## Hf4Fe4Au2Rh2AlIn3 in Fmm2
PET-OMat-S (machine-learned potential) results
heat of formation: -0.34 eV/atom

## monoclinic RuAgCu2 in P2/m
optB86b-vdW results
heat of formation: 0.33 eV/atom

## tetragonal NbRuCu in I4mm
MACE-MPA-0 (machine-learned potential) results
heat of formation: -0.08 eV/atom

## rhombohedral PbB2ZrO6 in R-3
DFT-r2SCAN results
heat of formation: -2.74 eV/atom

## Zr6Mo in R-3
PET-OMat-S (machine-learned potential) results
heat of formation: 0.05 eV/atom

## tetragonal La2Ir4GaSn3 in P-4m2
SevenNet-0 (machine-learned potential) results
heat of formation: -0.64 eV/atom

## monoclinic Sr2AuZn in P2_1/m
DFT-r2SCAN results
heat of formation: -0.52 eV/atom

## Ni3C in Pnma
OFR2 results
remark: doubtful: it includes the strain energy of another functional's geometry
heat of formation: 0.04 eV/atom
measured: Ni3C (R-3c): formation enthalpy = 9.2 kcal/mol (298 K)

## HfZrSi4C6 in Cm
DFT-r2SCAN results
heat of formation: -0.20 eV/atom

## rhombohedral CaTl2Se2O8 in R-3m
DFT (LDA) results
remark: doubtful: it includes the strain energy of another functional's geometry
heat of formation: -1.42 eV/atom

## orthorhombic Ga3P2As in Immm
DFT-HSE06 results
remark: doubtful: it includes the strain energy of another functional's geometry
heat of formation: 0.00 eV/atom

## rhombohedral Hg6S5Te in R3
WC results
heat of formation: -0.27 eV/atom